crystal & symmetry & theory & formation energy [eV per atom] \\
\hline
MnPaNpO$_{6}$ & P2$_{1}$/c & r²SCAN+U & -3.20 \\
RbHgInBr4 & C2/m & r²SCAN+rVV10 & -1.09 \\
Rb$_{3}$GaCl$_{6}$ & Cmc2$_{1}$ & r²SCAN+rVV10 & -1.92 \\
Ce$_{2}$Cl$_{5}$F$_{2}$ & Cmmm & r²SCAN+U & -2.90 \\
BaEuPBr & R3m & r²SCAN+rVV10 & -1.82 \\
Na3SnAs3 & Cm & r²SCAN+rVV10 & -0.42 \\
YbPtAs & P6$_{3}$/mmc & DFT-r2SCAN & -1.22 \\
Mn$_{2}$Ru$_{4}$GaGe & R$\bar{3}$m & DFT-r2SCAN & -0.36 \\